antifluorite rubidium(I) oxide in Fm-3m, cubic was studied in B3LYP, where its theoretical smallest valence-to-conduction band separation at the same k-point equals 3.42 eV. NiLu in Pnma, orthorhombic was studied in DFT (r2SCAN), where its cell volume per atom equals 18.5 Å³ per atom.